monoclinic ordered Rb0.4Na0.6Br (C2/m), (010) slab, 4.5 Å film | r²SCAN | E_vac − E_CBM: 1.2 eV
cubic ordered Mg0.25Hg0.75Te (P-43m), Ag substitutional on Hg, 1 in 12 | HSE06 | energy of substitution: 0.8 eV